Simulation summary

orthorhombic Sr2PdO3 (Immm), gold substitutional on palladium, 1/5 substitution by AM05 (remark: doubtful: the moment doesn't fit the electron count, so bands are partly filled on this k-mesh) => total magnetization of the cell 0.555 μB, largest local magnetic moment (spin contribution) 0.129 μB
rhombohedral ordered Sn0.25Ge0.125Si0.625 (R3m), phosphorus substitutional on silicon (site 5 of 5), 1/20 substitution by DFT-PBE (remark: doubtful) => total magnetization of the cell 0.282 μB, largest local magnetic moment (spin contribution) 0.014 μB
monoclinic Cu2GaAlO4 (P2/m), neutral interstitial oxygen, cell size N_atoms = 32 by DFT-PBE => total magnetization of the cell 2 μB, largest local magnetic moment (spin contribution) 0.420 μB
trigonal YScGaN3 (P3m1), zinc substitutional on gallium, 1/4 substitution by DFT-PBEsol (remark: doubtful: the moment doesn't fit the electron count, so bands are partly filled on this k-mesh) => total magnetization of the cell 0.534 μB, largest local magnetic moment (spin contribution) 0.047 μB
monoclinic SiSe2 (silicon diselenide) (C2/c), phosphorus substitutional on selenium, 1/24 substitution by DFT (LDA) => total magnetization of the cell 1 μB, largest local magnetic moment (spin contribution) 0.639 μB
trigonal ordered Cd0.25Zn0.75O (P3m1), nitrogen substitutional on oxygen (site 1 of 4), N doping level: 6.25% by DFT-PBE (remark: doubtful: the moment doesn't fit the electron count, so bands are partly filled on this k-mesh) => total magnetization of the cell 0.737 μB, largest local magnetic moment (spin contribution) 0.119 μB
rhombohedral Mg3GaAlO6 (R3m), chlorine substitutional on oxygen (site 4 of 6), 1/24 substitution by DFT-PBE (remark: doubtful) => total magnetization of the cell 0.125 μB, largest local magnetic moment (spin contribution) 0.010 μB
monoclinic Na3BiO4 (P2/c), tin substitutional on bismuth, 1/4 substitution by AM05 => total magnetization of the cell 0.987 μB, largest local magnetic moment (spin contribution) 0.393 μB
2H-tungsten diselenide, neutral missing tungsten atom, cell size N_atoms = 24 by PBE+D3(BJ) (remark: doubtful: the moment doesn't fit the electron count, so bands are partly filled on this k-mesh) => total magnetization of the cell 0.750 μB, largest local magnetic moment (spin contribution) 0.096 μB
orthorhombic MgZn5Se6 (Pmm2), neutral missing zinc atom (site 1 of 3), cell size N_atoms = 24 by revPBE+D3 (remark: doubtful: the moment doesn't fit the electron count, so bands are partly filled on this k-mesh) => total magnetization of the cell 1.065 μB, largest local magnetic moment (spin contribution) 0.275 μB
L12 Ni3Fe, neutral interstitial hydrogen atom, cell size N_atoms = 32 by WC (remark: doubtful) => total magnetization of the cell 38.53 μB
Al3NO3 (R-3m), neutral N vacancy, 56-atom cell by DFT-PBEsol => total magnetization of the cell 1 μB, largest local magnetic moment (spin contribution) 0.153 μB